Calculated properties

HSE06 ΔSCF on r²SCAN+rVV10 geometries run on hydroxylated (001) face of anatase-phase TiO2 bearing 4.7 terminal OH groups per square nanometer, surface Ti atom (bonded to 6 O; 1.5 Å below the adsorbate-free surface's top heavy atom) beside intact adsorbed Si(nPr)Cl3, adsorption density 0.78 nm⁻² (remark: its lab check passed, but had no case like this; the real surface's full reconstruction is left out; less sure, as electrons probably drifted into a level that the hole pulls down; less sure for a transition metal in a compound) finished: core-level Ti 2p3/2 binding-energy shift (relative to the substrate's own line) = -0.21 eV
PBEsol ΔSCF on r²SCAN+rVV10 geometries run on clean C54-TiSi2(001), surface Ti atom (bonded to 8 Si, and to F of the adsorbate; 0.2 Å above the adsorbate-free surface's top heavy atom; one of 2 alike) beside reacted SF4 (split into S (on Si and Ti), 3 × F (on Ti) and F (on Si and Ti)), adsorption density 0.64 nm⁻² (remark: its lab check passed, but had no case like this; the thin slab distorts; the surface is metastable, as it has a lower form; other products may be lower) finished: core-level Ti 2p3/2 binding-energy shift (relative to the substrate's own line) = 1.06 eV